Computed values

Al5AgSe8 (F-43m), (110) surface by the study of adsorption in HSE06 (starting from r²SCAN+rVV10's structures) → E_ads of CO (HSE06) -0.63 eV